amorphous form of In2O3, O atom (bonded to 4 In; to 3 In without the defect; 3.27 Å from the defect) at interstitial H (charge -1; as a hydroxyl; nearest metals In at 2.4 Å, In at 2.5 Å, In at 2.6 Å, In at 2.8 Å and In at 3.1 Å)
functional: r²SCAN
remark: such values missed their lab check; a learned potential made the glass; the structure isn't a minimum in HSE06; metals trap two of the electrons, and in HSE06 such forms are almost never as stable as charge +1; includes a lasting rearrangement of the glass
¹⁷O QCC (C_Q): 2.63 MHz
asymmetry parameter η of the electric field gradient tensor: 0.76

amorphous form of Ga2O3, O atom (bonded to 3 Ga; 2.54 Å from the defect) at an O vacancy holding two H (charge +2; as one H on metal and a hydroxyl; the missing O was bonded to 3 Ga; nearest metals Ga at 1.8 Å, Ga at 1.9 Å, Ga at 2.2 Å, Ga at 2.8 Å and Ga at 2.9 Å)
functional: r²SCAN
remark: such values missed their lab check; a learned potential made the glass
¹⁷O QCC (C_Q): 6.49 MHz
asymmetry parameter η of the electric field gradient tensor: 0.36

a-Ga-Zn-O (cation ratio Ga:Zn = 1:1), O atom (bonded to 1 Ga and 2 Zn; 2.96 Å from the defect) at an O vacancy holding one H (charge +1; as H on metal; the missing O was bonded to 2 Ga and 2 Zn; nearest metals Zn at 1.8 Å, Zn at 2.0 Å, Ga at 2.5 Å, Zn at 3.0 Å and Ga at 3.0 Å)
functional: LAK on r2SCAN geometries
remark: such values missed their lab check; a learned potential made the glass
¹⁷O QCC (C_Q): 4.60 MHz

a-In-Ga-O (cation ratio In:Ga = 2:1), O atom (bonded to 4 In at 2.08 to 2.32 Å), pristine, quenched model 2
functional: r²SCAN
remark: such values missed their lab check; a learned potential made the glass
¹⁷O QCC (C_Q): -2.12 MHz
asymmetry parameter η of the electric field gradient tensor: 0.65